DFT results

Q: What does r2SCAN give for Pd4Al3 (Immm, No. 71)?
A: The mass per unit volume is 8.227 g cm⁻³, the nearest-neighbor distance averaged over all atoms is 2.584 Å, the a-axis lattice constant is 2.911 Å, the lattice constant b is 3.588 Å, the lattice parameter c is 19.58 Å and the average nearest-neighbor distance around Pd (CN = 12) is 2.774 Å.

Q: What does r2SCAN+D4 give for SrCuO6I (P312, No. 149) (+1.5% uniaxial strain along [1-100], other dimensions held)?
A: The calculated electronic band gap is 1.15 eV.

Q: What does WC give for BeZnGeSiAs4 (I-4, No. 82) (remark: doubtful: it includes the strain energy of another functional's geometry)?
A: The enthalpy of formation is -0.16 eV per atom.

Task: estimate the HSE06 result for ZnFeSb (P4/nmm, No. 129) (remark: doubtful: a missing or small moment may come from starting with too little spin, or none).
Answer: enthalpy of formation 0.40 eV per atom

Q: What does PET-OMAD-S (machine-learned potential) give for In4P2AsSb (I-42m, No. 121)?
A: The enthalpy of formation is -0.14 eV per atom.

Q: What does r2SCAN give for WAlO4 (Cmmm, No. 65) (+1.2% biaxial strain in the (010) plane) (remark: without LO-TO splitting)?
A: The highest Γ-point phonon frequency is 863 cm^-1.

Q: What does LDA give for Ni4CuAgAl6 (C2/m, No. 12) (remark: doubtful: it includes the strain energy of another functional's geometry)?
A: The enthalpy of formation is -0.48 eV per atom.

Task: estimate the PBEsol result for Sr2Pd (I4/mmm, No. 139) (remark: without LO-TO splitting).
Answer: highest Γ-point phonon frequency 137 cm^-1